Simulation summary

At the SevenNet-l3i5 (machine-learned potential) level, Hf4ZrO10 (space group C2/m) (under an applied pressure of 2.5 GPa) shows an average volume per atom of 10.9 A^3/atom. According to DFT-LDA, Ge7Si (space group Pmm2) (+1.5% biaxial strain in the (100) plane) has a strain energy of 5.312 meV atom⁻¹ and an average of the two in-plane principal stresses (tension taken as positive) of 2.579 GPa. At the DFT-LDA level, TiSn2Te6 (space group P-3m1) shows a density of electronic states g(E) within roughly 0.2 eV on either side of the Fermi level of 0.585 states/eV per atom. According to HSEsol, BeZn3S3Se (space group P3m1) has a calculated band gap of 3.08 eV. According to PBE0@PBE, a sheet of gallium nitride (GaN) has a calculated min. direct gap of 4.584 eV. At the rev-vdW-DF2 level, Ge2Sn3S5Se5 (space group P3m1) shows a D_calc of 5.035 g/cm3, a mean NN distance of 2.597 Å, an a of 3.681 Å and a mean bond length between the Ge site and its 6 nearest neighbours of 2.530 Å. According to GGA-PBEsol, Mn3Cu3Sn2 (space group P4mm) has a D_calc of 8.873 g/cm3, a mean NN distance of 2.680 Å, an a of 3.808 Å, a c of 7.651 Å and a mean bond length between the Cu site and its 12 nearest neighbours of 2.695 Å. According to r²SCAN, MgInAlO4 (space group R3m) (-1% [1-100] uniaxial strain) has an average volume per atom of 11.1 A^3/atom.